Calculated properties

RPBE//rev-vdW-DF2 predicts that the reaction Ti(CH3)Cl3* → Ti(CH3)Cl2* + Cl* on Al-terminated γ-TiAl(110) precovered with 6.6 C2H5 per nm² (simulation cell of 1.37 nm² in the surface plane) (remark: the barrier may be far too high, as the path may not begin at the reactant's lowest pose; the surface itself rearranges; the layer rearranges into a higher form than its reference, and a lower one may exist; may include a further rebuilding of the surface; the barrier may be far too high, as the top wasn't joined to the reactant; no saddle, as the path falls straight to the products) has a top of the proposed energy profile, with the gas-phase reactant as the zero of energy of 3.84 eV.
RPBE//rev-vdW-DF2 gives MoF6* dissociation to MoF5* + F* over F-precovered (14.5 nm⁻²), Si-terminated tetragonal MoSi2(112) (simulation cell of 1.24 nm² in the surface plane) (remark: the layer has a lower arrangement that the search missed; the surface itself rearranges; counts from the reactant's rearranged layer; the top may be too high, as its layer is in a higher form than the reactant's; may include a further rebuilding of the surface; any barrier to entering the layer is left out; no saddle was found on the path) a top of the proposed energy profile, with the gas-phase reactant as the zero of energy of 0.65 eV.
RPBE//rev-vdW-DF2 gives the reaction Ni(CH2CHCH2)2* → Ni(CH2CHCH2)* + CH2CHCH2* on Ni/Si-terminated NiSi(111) precovered with 2.6 N(CH3)2 per nm² (simulation cell of 1.16 nm² in the surface plane) (remark: the layer rearranges into a higher form than its reference, and a lower one may exist; any barrier to entering the layer is left out; no saddle was found on the path) a top of the proposed energy profile, with the gas-phase reactant as the zero of energy of 1.16 eV.